DFT results

## initially bare Si(100), with buckled dimers (p(2×2)), after adding 13.5 F per nm², one impact of a neutral 25 eV Ar atom, incident along the normal, aimed at a point 0.1 Å from the middle of the widest gap between the top atoms, on a line that passes 1.44 Å from F 0.5 Å below the top and 0.89 Å from Si 3.5 Å below the top, slab at 0 K
DFT (r2SCAN) results
remark: not checked against measurements; a longer run might end differently; one trajectory, not a mean
net energy change of the relaxed slab plus any departed species at rest, relative to the pristine slab and the free projectile: 2.16 eV